Computed values

Calculations on an O atom (neighbours Ga at 1.79 Å (which has 3 O), Zn at 2.03 Å (4 O), In at 2.14 Å (3 O); 2.65 Å from the defect) at an O vacancy holding one H (charge 0; as H on metal; the missing O was bonded to 2 Ga and 1 Zn; nearest metals Ga at 1.8 Å, Ga at 1.8 Å, In at 3.0 Å, Zn at 3.1 Å and Zn at 4.0 Å) in InGaZnO4 in a low-density amorphous state at 5.24 g/cm³ with LAK on r2SCAN geometries (remark: not checked against measurements; a learned potential made the glass; this form is never the stable one in HSE06) yield an isotropic hyperfine interaction constant of the ¹⁷O nucleus of -47.8 MHz, a smallest-magnitude principal value of the ¹⁷O hyperfine tensor of -38.2 MHz, a principal ¹⁷O hyperfine coupling constant of intermediate magnitude of -38.4 MHz and a principal value of A(¹⁷O) with the largest magnitude of -66.9 MHz.